Calculated properties

Calculations on Ca$_2$LaPt (space group Cmcm, #63) with r2SCAN yield a density of electronic states at ε$_F$ of 0.93 per eV per atom.
With r2SCAN, we obtain for ScZrRu (space group Ima2, #46) a density of electronic states at ε$_F$ of 0.97 per eV per atom.